First-principles data

When a C atom (in C4H9O; bonded to O and 3 C) of reacted tBuOH (split into C4H9O (on Hf) and H (on O)) on bare monoclinic HfO2(-111) (coverage 0.76 per nm²) is calculated with PBEsol ΔSCF on r²SCAN+rVV10 geometries (remark: its lab check passed, but had no case like this; other products may be lower), the C 1s core-level binding energy (CLBE, from the surface's pre-adsorption vacuum level, aligned to one measured peak) is 291.57 eV. When a C atom (in C8H25HfN4; bonded to 3 H and N; C-N 1.44 Å; one of 6 alike) of reacted Hf(NMe2)4 (turned into C8H25HfN4 (with H from the slab, on O)) on Si0.5Ge0.5(100) passivated with OH on the Si end and H on the Ge end of every dimer, switching sides from one dimer to the next in the row (adsorbate coverage of 0.82 per nm²) is calculated with r²SCAN ΔSCF on r²SCAN+rVV10 geometries (remark: its lab check passed, but had no case like this; one random arrangement of the alloy; other products may be lower), the C 1s core-level binding energy (CLBE, from the surface's pre-adsorption vacuum level, aligned to one measured peak) is 290.24 eV. When a C atom (bonded to 3 H and N; C-N 1.49 Å) of intact adsorbed Zr(NEtMe)4 on clean β-Si3N4(0001) surface (adsorbate coverage of 0.67 per nm²) is calculated with HSE06 ΔSCF on r²SCAN+rVV10 geometries (remark: its lab check passed, but had no case like this; the surface is metastable, as it has a lower form; partly dissociated, with a bond stretched by over 18%), the C 1s core-level binding energy (CLBE, from the surface's pre-adsorption vacuum level, aligned to one measured peak) is 290.47 eV. When a C atom (in C2H4; bonded to 3 H and C) of reacted GaEt3 (split into C2H5Ga (on Ta), C2H5 (on Ta), C2H4 (on Ta) and H (on Ta)) on clean (110) surface of tantalum (adsorbate coverage of 0.81 per nm²) is calculated with RPBE ΔSCF on r²SCAN+rVV10 geometries (remark: its lab check passed, but had no case like this; other products may be lower), the BE(C 1s) relative to the Fermi edge with single-line experimental calibration is 285.01 eV. When a C atom (in a molecule with no bond to the surface; bonded to 3 H and C; one of 2 alike) of intact adsorbed SiMe3(NEt2) on surface-hydroxylated (0001) α-Al2O3 (areal density of bridging OH = 15.3 nm⁻²) (adsorbate coverage of 0.73 per nm²) is calculated with HSE06 ΔSCF on r²SCAN+rVV10 geometries (remark: its lab check passed, but had no case like this), the C 1s core-level binding energy (CLBE, from the surface's pre-adsorption vacuum level, aligned to one measured peak) is 289.63 eV. We ran PBEsol ΔSCF on r²SCAN+rVV10 geometries on a C atom (in C2H6N; bonded to 3 H and N; one of 2 alike) of reacted SiH(NMe2)3 (split into C4H13N2Si (on Ga and N) and C2H6N (on Ga)) on bare GaN(10-10) (coverage 1.01 per nm²) (remark: its lab check passed, but had no case like this; other products may be lower) and found that its C 1s core-level binding energy (CLBE, from the surface's pre-adsorption vacuum level, aligned to one measured peak) is 290.11 eV. We ran HSE06 ΔSCF on r²SCAN+rVV10 geometries on a C atom (in C4F3; bonded to F and 2 C) of reacted hexafluorobutadiene (split into 3 × F (on Al) and C4F3 (on Al and N)) on bare, unpassivated (10-10) AlN (adsorbate coverage of 1.08 per nm²) (remark: its lab check passed, but had no case like this; other products may be lower) and found that its C 1s core-level binding energy (CLBE, from the surface's pre-adsorption vacuum level, aligned to one measured peak) is 291.23 eV. We ran r²SCAN ΔSCF on r²SCAN+rVV10 geometries on a C atom (in C2H6AlCl; bonded to 3 H and Al; one of 2 alike) of reacted AlMe2Cl (turned into C2H6AlClF (with F from the slab, on Si)) on fluorine-passivated Si(111) surface with one F per outermost Si atom (adsorbate coverage of 0.87 per nm²) (remark: its lab check passed, but had no case like this; an idealized termination; other products may be lower) and found that its C 1s core-level binding energy (CLBE, from the surface's pre-adsorption vacuum level, aligned to one measured peak) is 289.10 eV.